Formula, Symmetry, Functional, Bulk modulus B [GPa]
triclinic Mn7Na32NbO32, No. 1, r²SCAN+U, 57
monoclinic Cu4K2Se9Y4, No. 12, DFT-r2SCAN, 50
Lu2RhHg, P4/mmm, DFT-r2SCAN, 99
Sr13Ir2, P-1, DFT-r2SCAN, 13
orthorhombic HfPt2Si, No. 63, DFT-PBEsol, 226